DFT results

We ran r²SCAN on tetragonal RhCeC₂ in #78 and found that its mean Bader charge (Ce) is 1.73 e, its mean Bader charge (Rh) is -0.16 e and its mean Bader charge (C) is -0.79 e.
We ran r²SCAN on orthorhombic Zn₄Ni₂Ti₅ in #55 and found that its mean Bader charge (Ti) is 1.20 e, its mean Bader charge (Ni) is -1.39 e and its mean Bader charge (Zn) is -0.81 e.
When trigonal AgRhCs₂H₆ in #164 is calculated with r²SCAN, the mean Bader charge (Cs) is 0.81 e, the mean Bader charge (Rh) is 0.16 e, the mean Bader charge (Ag) is 0.23 e and the mean Bader charge (H) is -0.33 e.
When triclinic C₁₀H₉AgF₃N₃O₃S in #2 is calculated with r2SCAN+rVV10, the mean Bader charge (Ag) is 0.71 e, the mean Bader charge (C) is 0.50 e, the mean Bader charge (O) is -1.40 e, the mean Bader charge (N) is -1.33 e, the mean Bader charge (H) is 0.12 e and the mean Bader charge (S) is 3.50 e.